Simulation summary

[PBEsol on HSE06 geometries] monoclinic ZrO2 in P21/c, N on O's site next to N on O's site, charge +3, spin 1/2, on the O site with 3 Zr at a mean 2.09 Å and the O site with 3 Zr at a mean 2.09 Å, about C1 symmetry, nucleus: Zr with 6 O at 2.04 to 2.26 Å and 1 N at 2.49 Å, 2.49 Å from the atom with the most spin (remark: the isotropic part is numerically unsure by about 3 MHz; the isotropic part lacks core polarization): isotropic ⁹¹Zr HFCC = -12.5 MHz
[HSE06 hybrid DFT] HfZrO4 (HZO) in Pc, no. 7, Sr–Sc complex (SrHf–ScHf), polar orthorhombic phase, Hf and Zr in alternate (001) planes, charge 0, spin 1/2, about C1 symmetry, nucleus: Zr with 7 O at 2.02 to 2.32 Å, 2.12 Å from the atom with the most spin (remark: a lower, rearranged state exists; the isotropic part is numerically unsure by about 3 MHz; the isotropic part lacks core polarization): isotropic ⁹¹Zr HFCC = 15.0 MHz
[r2SCAN on HSE06 geometries] zircon (ZrSiO4), F at the O position (FO), charge 0, spin 1/2, about Cs symmetry, nucleus: Zr with 8 O at 2.12 to 2.31 Å, 3.63 Å from the atom with the most spin (remark: hardly checked against measurements for such a metal; this charge is never the stable one; much of the isotropic part may be the PAW potential's error; the isotropic part is numerically unsure by about 3 MHz; the orbital term is left out, and may be large; the isotropic part lacks core polarization; in a test radical the isotropic part was over 25% off the all-electron value): isotropic ⁹¹Zr HFCC = -9.41 MHz